compound	symmetry	case	functional	result	observed
CoRh2Zn	Fm-3m	-	OFR2	largest atomic magnetic moment 2.32 μ_B; saturation magnetisation μ_0M_s 0.84 T; absolute spin polarisation at the Fermi level 83 %; energy change from FM to the most stable non-FM ordering 136 meV per magnetic atom	-
BiY3O6	R-3, No. 148	-	DFT-r2SCAN	high-frequency dielectric constant 4.41; lowest optical phonon frequency at Γ 73 1/cm; maximum zone-center phonon frequency with LO-TO splitting 622 1/cm	-
In2Ga13RhO24	P1	-	r2SCANh	calculated bandgap energy 2.28 eV	-
Ir2NiGe6	Immm, No. 71	-	DFT-r2SCAN	E_f -0.19 eV per atom	-
In4Sc6AuAg4Li5O20	C2/m, No. 12	-	DFT-r2SCAN	E_f -2.31 eV per atom	-
Nb4CuC3Bi (0001) surface	P3m1, No. 156	-	the study of adsorption in HSE06 (starting from r2SCAN's structures)	HSE06 ΔE_ads(H) -0.39 eV	-
Co3Ni8IrSb12	P-31m	-	DFT-r2SCAN	shear elastic modulus 59 GPa; Young's modulus 154 GPa	-
β-gallium oxide	-	-	DFT-r2SCAN	ρ 5.93 g cm⁻³; cohesion energy 4.93 eV per atom	density = 5.88 g/cm³ (beta), cohesive energy = 4.94 eV per atom (heats of formation)
Hf8O13Se3	P1, No. 1	-	r2SCAN, for its lowest face	specific surface energy 0.26 J m⁻²	-
Ti2MoTe2S4	R-3m	-	r2SCAN+rVV10	ρ 4.97 g cm⁻³; energy relative to the most stable decomposition products 38 meV per atom; electronic density of states at the Fermi level N(EF) 0.12 per eV per atom	-
Sc2Zr3MoN6	C2/m	-	DFT-PBEsol	V/N 11.2 Å³ per atom	-
Ti4InN5 (0001) surface	R-3m, No. 166	alternative termination	DFT-r2SCAN	specific surface energy 0.73 J m⁻²	-